{"compound": "amorphous SiO2 with 4.1 OH/nm²", "system": "reaction [C2H3O2]* + Mo(cht)(CO)3 → [C2H3O2]Mo(cht)(CO)2* + CO (Mo(cht)(CO)3 = tricarbonyl(cycloheptatriene)molybdenum) at a full inhibitor layer of acetic acid (bound by AcOH + OH* → C2H3O2* + H2O; 3.4 per nm²), 1.45 nm² cell, gas at 10 Pa", "method": "transition-state theory on rev-vdW-DF2//r²SCAN+rVV10", "remark": "not checked against measurements; one patch of a glass that a learned potential made; the slab has a lower form; with estimated vibrations", "Arrhenius activation energy of desorption of the gaseous product (250 °C) [eV]": 0.15, "log10 of the rate constant of desorption of the gaseous product in s⁻¹ (250 °C)": 12.1}
{"compound": "amorphous InGaO_x (In/Ga = 1/1)", "system": "O atom (of a hydroxyl; neighbours Ga at 2.13 Å (which has 5 O), In at 2.24 Å (5 O), In at 2.36 Å (6 O), In at 2.57 Å (6 O); H at 1.011 Å; 1.01 Å from the defect) at interstitial H (charge -1; as a hydroxyl; nearest metals Ga at 2.5 Å, In at 2.6 Å, In at 2.8 Å, In at 2.9 Å and In at 3.0 Å)", "method": "LAK on r²SCAN geometries", "remark": "such values missed their lab check; a learned potential made the glass; metals trap two of the electrons, and in HSE06 such forms are almost never as stable as charge +1; includes a lasting rearrangement of the glass", "quadrupole coupling C_Q of ¹⁷O [MHz]": -4.49, "field-gradient asymmetry η": 0.55}
{"compound": "wurtzite GaN", "space_group": "P63mc", "system": "Na on Ga's site, charge -1, spin 1/2, about Cs symmetry, nucleus: Ga with 4 N at 1.87 to 1.98 Å, 3.96 Å from the atom with the most spin, mean of 2 alike", "method": "r²SCAN on HSE06 geometries", "quadrupole coupling eQVzz/h of ⁶⁹Ga [MHz]": -19.5, "net spin on the atom (in its Voronoi cell) [electrons]": -0.001}
{"compound": "H-covered 4H-SiC(000-1) with bilayer steps, apart from the reacting sites", "system": "reaction C2H4(g) → C2H4* (addition to dangling bonds; one C atom bonds to each site) at two neighbouring atoms of a step's edge (bare Si and bare Si), 2.62 nm² cell", "method": "r²SCAN+rVV10", "remark": "not checked against measurements; a structure isn't fully relaxed; its electronic state is in doubt", "reaction energy (from the separated reactants to the product) [eV]": -3.51}
{"compound": "bulk CuCl2", "space_group": "C2/m", "system": "etch reaction CuCl2(s) + THF(g) → CuCl2(THF)(g)", "method": "HSE06-D3(BJ)//r²SCAN+rVV10", "remark": "only r2SCAN+rVV10 has a lab check's verdict", "overall reaction energy per atom removed [eV]": 1.07}
{"compound": "clean (110) surface of molybdenum", "system": "reaction Mo(C6H6)2 → C12H11Mo* + H* (by C-H scission), 1.12 nm² cell", "method": "RPBE//r²SCAN+rVV10", "remark": "r2SCAN+rVV10 missed its lab check on barriers; a structure isn't fully relaxed; crowded by its periodic images", "transition-state energy (relative to the separated reactants) [eV]": -0.32}
{"compound": "bare Ru(0001)", "system": "surface Ru atom (bonded to H and 9 Ru, and to Al of the adsorbate; 0.1 Å above the adsorbate-free surface's top heavy atom) beside intact adsorbed AlHMe2, coverage 0.99 per nm²", "method": "r²SCAN+rVV10", "remark": "at best metastable, as a reacted form is lower", "bond length Ru-H [Å]": 1.71, "shortest bond length Ru-Ru [Å]": 2.61, "longest bond length Ru-Ru [Å]": 2.86, "bond length Ru-Al (to the adsorbate) [Å]": 2.47}
{"compound": "gas-phase reaction Ta(NEt)(OtBu)3 → Ta(NEt)(OH)(OtBu)2 + Me2C=CH2", "method": "ωB97M-V//PBE0-D3(BJ)", "remark": "not checked against measurements", "reaction enthalpy at 298 K [kJ/mol]": 77.0, "Gibbs energy of reaction at 298 K and 1 bar [kJ/mol]": 21, "Gibbs energy of reaction at 500 K and 1 bar [kJ/mol]": -21, "Gibbs energy of reaction at 700 K and 1 bar [kJ/mol]": -62}
{"compound": "gaseous V(CF3)Cl3", "system": "name: trichloro(trifluoromethyl)vanadium", "method": "ωB97M-V without VV10//ωB97X-D3(BJ)", "remark": "not checked against measurements", "mean static electronic polarizability [Å³]": 14.8}
{"compound": "B-doped Σ3 (111)[1-10] coherent twin grain boundary of fcc Ir", "system": "interstitial, 5.21 solute atoms per nm²", "method": "r²SCAN + Landauer transport", "remark": "this method missed its lab check on pure metals' clean boundaries; the solute hardly binds there; the solute's site lies off the boundary plane; may not be converged", "specific resistance added to the clean boundary's [fΩ m²]": 0.136, "specific resistance [fΩ m²]": 0.234, "mean electron reflection probability [%]": 30.7, "Landauer conductance per area [×10¹⁵ S/m²]": 1.312}
{"compound": "monoclinic HfO2", "space_group": "P21/c", "system": "vacancy of O next to a vacancy of O, charge -1, spin 1/2, on the O site with 4 Hf at a mean 2.20 Å and the O site with 4 Hf at a mean 2.20 Å, about Ci symmetry, nucleus: Hf with 7 O at 2.02 to 2.25 Å, 3.91 Å from the atom with the most spin, mean of 2 alike", "method": "DFT-HSE06", "remark": "hardly checked against measurements for such a metal; the orbital term is left out, and may be large; the isotropic part lacks core polarization", "principal ¹⁷⁷Hf hyperfine value (smallest in size) [MHz]": 3.62, "principal ¹⁷⁷Hf hyperfine value (middle in size) [MHz]": 3.73, "principal ¹⁷⁷Hf hyperfine value (largest in size) [MHz]": 4.09}
{"compound": "reaction MnOBr(g) + e⁻ → MnBr⁻(g) + O(g)", "method": "CCSD(T)//ωB97X-D3(BJ)", "remark": "not checked against measurements", "thermochemical threshold energy at 0 K [eV]": 2.45}
{"compound": "InGaZnO4 (amorphous, low density, 5.24 g/cm³)", "system": "O atom (neighbours Ga at 1.87 Å (which has 4 O), Zn at 1.96 Å (4 O), In at 2.04 Å (5 O)), defect-free, quenched sample 3", "method": "r²SCAN ΔSCF", "remark": "not checked against measurements; a learned potential made the glass", "core-level O 1s binding-energy shift (relative to its element's mean in the defect-free film) [eV]": 0.01}
{"compound": "reaction Si2H6* → 2 SiH3* on Si-terminated C54-TiSi2(111) precovered with 8.8 Br per nm²", "system": "1.36 nm² cell", "method": "optB88-vdW//rev-vdW-DF2", "remark": "not checked against measurements; the surface itself rearranges; an adsorbed state may be short-lived; the layer has a lower arrangement that the search missed; may include a further rebuilding of the surface; the layer is metastable", "reaction energy (each species adsorbed separately) [eV]": 1.10}
{"compound": "F_O defect in a-In-Ga-Zn-O with a cation ratio of In:Ga:Zn = 4:2:3", "system": "at an O site originally bonded to Ga at 1.85 Å, In at 2.09 Å, In at 2.14 Å, Fermi level at the conduction band minimum, against ½F2 and ½O2", "method": "HISS", "remark": "a learned potential made the glass; not checked against measurements; one site in one model", "formation energy (charge +1) [eV]": -0.67, "formation energy (charge -1) [eV]": -0.03}
{"compound": "amorphous Al2O3 with 7.2 OH/nm²", "system": "reaction C2F3O2* + H2 → CF3COOH + H* at a full inhibitor layer of CF3COOH (bound by CF3COOH + OH* → C2O2F3* + H2O; 3.6 per nm²), 1.11 nm² cell, gas at 10 Pa", "method": "transition-state theory on ωB97M-V//r²SCAN+rVV10", "remark": "r2SCAN+rVV10 missed its lab check on layers' densities and losses; one patch of a glass that a learned potential made; the slab has a lower form", "Arrhenius activation energy of the reaction from the adsorbed state (250 °C) [eV]": 2.04, "log10 of the rate constant of the reaction from the adsorbed state in s⁻¹ (250 °C)": -8.3, "log10 of the reverse rate constant in s⁻¹ (250 °C)": 6.3, "Arrhenius activation energy of desorption of the gaseous product (250 °C) [eV]": 0.78, "log10 of the rate constant of desorption of the gaseous product in s⁻¹ (250 °C)": 9.6, "log10 of the reaction probability per collision (250 °C)": -21.3}
{"compound": "F⁻-induced Ge–N scission under aqueous conditions in the Ge(OH)3-NHGe(OH)3 cluster model of an oxidized germanium nitride surface", "system": "3 further explicit waters, etchant at 1 mol/L, associative path", "method": "LC-ωPBE-D3(BJ)/SMD//B3LYP-D4", "remark": "this method missed its lab check; in ωB97M-V/SMD it lies below a neighboring minimum, so is no barrier from that side", "Gibbs energy of the third transition state relative to the separated reactants (H transfer, 25 °C) [kJ/mol]": 34.4}
{"compound": "rock-salt titanium nitride", "system": "vacancy-assisted diffusion of substitutional Sn on Ti sites, path: the lowest for long-range travel", "method": "DFT-PBEsol", "remark": "a rival form or path lies close; not checked against measurements", "migration barrier at a hydrostatic volume change of -1.5% [eV]": 4.165, "migration barrier at a hydrostatic volume change of +1.5% [eV]": 3.796, "migration barrier at -2% biaxial strain in the (001) plane in the most favourable orientation [eV]": 4.158, "migration barrier at +2% biaxial strain in the (001) plane in the most favourable orientation [eV]": 3.392, "migration barrier at -1% strain under uniaxial stress along [100] in the most favourable orientation [eV]": 3.957, "migration barrier at +1% strain under uniaxial stress along [100] in the most favourable orientation [eV]": 3.849}
{"compound": "Ge(100)-p(2×2) (clean, buckled dimers)", "system": "Br atom (bonded to Ge of the surface) of reacted HBr (split into Br (on Ge) and H (on Ge)), coverage 0.78 per nm²", "method": "r²SCAN ΔSCF on r²SCAN+rVV10 geometries", "remark": "not checked against measurements; other products may be lower", "core-level Br 3d5/2 binding-energy shift (relative to Br bonded to H in gaseous HBr) [eV]": -3.94, "initial-state part of the Br 3d5/2 shift (relative to Br bonded to H in gaseous HBr) [eV]": -0.75, "final-state (screening) part of the Br 3d5/2 shift (relative to Br bonded to H in gaseous HBr) [eV]": -3.19}
{"compound": "free-standing Hf0.5Zr0.5O2 slab (parent phase: polar orthorhombic Pca21, orientation: (100), cation layers: 6)", "system": "polar axis c, Hf and Zr in alternate planes, bare", "method": "r²SCAN+rVV10", "remark": "not checked against measurements", "polar displacement in the film's middle as a share of the bulk's (along the bulk's direction) [%]": 83, "polar displacement of the cations relative to the anions in the film's middle (in-plane magnitude) [Å]": 0.240, "polar displacement of the cations relative to the anions in the film's middle (toward the positive face) [Å]": 0.006}
{"compound": "otherwise hydrogen-covered silicon (110) face", "system": "band of the Si-H stretch of SiH bonded to three Si (one mode per cell) at the reacting site after the step SiH4(g) → SiH3* + H* (at two bonded surface atoms (bare Si and bare Si)), 1.3 nm² cell", "method": "rev-vdW-DF2", "remark": "the product may have lower forms", "mean length of the stretching bonds [Å]": 1.509}
{"compound": "gaseous Mo(MeCp)⁻", "system": "septet, anion of: (methylcyclopentadienyl)molybdenum", "method": "B2GP-PLYP-D3(BJ)//ωB97X-D3(BJ)", "remark": "the quintet is spin-contaminated, so the true gap may differ much", "electronic energy of the quintet relative to the septet [eV]": 0.52}
{"compound": "beta-silicon nitride", "system": "H_i-C_Si associate, net spin 1 μB at charge 0 and 0 μB at charge -1, in a metastable form at charge 0", "method": "HISS", "remark": "it has rearranged away from the named sites; one charge is never the lowest (negative U); such values missed their lab check", "vertical emission energy if radiative (electron capture at charge 0) [eV]": 3.28, "vertical photoionization energy (electron release from charge -1) [eV]": 5.31, "vertical emission energy if radiative (hole capture at charge -1) [eV]": 1.32, "vertical photoionization energy (hole release from charge 0) [eV]": 3.35}
{"compound": "2H-molybdenum ditelluride", "system": "Sn_Te", "method": "DD-RSH-CAM", "distance from the Sn atom to its nearest neighbour, Mo (charge 0) [Å]": 2.73, "displacement of the Sn atom from the lattice site (charge 0) [Å]": 0.28, "distance from the Sn atom to its nearest neighbour, Mo (charge -1) [Å]": 2.75, "displacement of the Sn atom from the lattice site (charge -1) [Å]": 0.05}
{"compound": "the aqueous cleavage of the Ge-H bond of GeH3-H by HF", "system": "3 further explicit waters, etchant at 1 mol/L, direct path with no adduct", "method": "r²SCAN-D4/SMD//B3LYP-D4", "remark": "this method missed its lab check", "Gibbs energy of the reactant complex relative to the separated reactants (25 °C) [kJ/mol]": 24.7, "Gibbs energy of the transition state relative to the separated reactants (Ge-F forms, Ge-H breaks and 4 H transfers, 25 °C) [kJ/mol]": 125.4, "Gibbs energy of the product complex relative to the separated reactants (25 °C) [kJ/mol]": 20.2}
{"compound": "Ga vacancy with 2 added H near the amorphous Al2O3/amorphous InGa3Zn2O8 interface", "system": "2.2 Å into the amorphous InGa3Zn2O8 from interface 1", "method": "DFT-HSE06", "remark": "one site in one model; shallow levels aren't counted; includes a wider rearrangement of the stack", "stable charge with the Fermi level at the VBM of amorphous InGa3Zn2O8 [e]": 3, "stable charge with the Fermi level at the CBM of amorphous InGa3Zn2O8 [e]": -1}
{"compound": "splitting of SiH3CH3* into CH3* and SiH3* on the NiSi2(111) surface with silicon as the outermost layer", "method": "rev-vdW-DF2", "C-Si distance in the transition state (breaking bond) [Å]": 2.27, "magnitude of the transition state's imaginary frequency (rigid slab) [cm-1]": 525, "net Bader charge on the adsorbate in the transition state [e]": -0.08, "zero-point correction to the forward barrier [eV]": -0.05}
{"compound": "V_O+2H complex in a-InGaZnO (In:Ga:Zn = 10:1:1)", "method": "DD-PBE0", "remark": "a learned potential made the glass; not checked against measurements; in r2SCAN it would probably ionise first at some sites", "standard deviation over sites of the lowest single-hop barrier (charge 0, H moves among the metals) [eV]": 0.30}
{"compound": "SnO2 (P42/mnm) heavily doped with Ti to 1.7×10²¹ cm⁻³ (6.25% substitution of Sn)", "system": "periodic array of neutral dopants, at the undoped r2SCAN lattice, no spin-orbit coupling", "method": "LAK on r²SCAN geometries", "remark": "not checked against measurements", "band velocity relative to the undoped band's (corrected for the array's band folding, conduction band, at the level that one electron per dopant would reach)": 0.97, "spectral weight kept by the unfolded band (conduction band, at the level that one electron per dopant would reach) [%]": 90, "share of the band on Ti (conduction band, at the level that one electron per dopant would reach) [%]": 3.7, "share of the band on the replaced atom before doping (conduction band, at the level that one electron per dopant would reach) [%]": 3.4}
{"compound": "electron-induced breakup of a free Au(PH3) molecule into atomic gold, the PH3⁺ cation and 2 outgoing electrons", "method": "B2GP-PLYP-D3(BJ)//ωB97X-D3(BJ)", "remark": "not checked against measurements", "thermochemical threshold energy at 0 K [eV]": 10.60}
{"compound": "Al(CH3CH(CH2)CH3)3(ad) + TiI4(ad) → Al(CH3CH(CH2)CH3)3I(ad) + TiI3(ad) on γ-TiAl(110) (Al-terminated)", "method": "r²SCAN+rVV10//rev-vdW-DF2", "remark": "this method puts whole depositions too far uphill; the energy of spin polarization is rev-vdW-DF2's; an adsorbed state has a lower form, perhaps behind a barrier; the slab's lower magnetic state isn't used", "reaction energy (each species adsorbed separately) [eV]": -1.50}
{"compound": "amorphous InZnO_x (In/Zn = 1/1)", "system": "In atom (bonded to 4 O at 2.02 to 2.16 Å), defect-free, quenched sample 2", "method": "HSE06 on r²SCAN geometries", "remark": "such values missed their lab check, which had only other elements; a learned potential made the glass", "quadrupole coupling C_Q of ¹¹⁵In [MHz]": 301}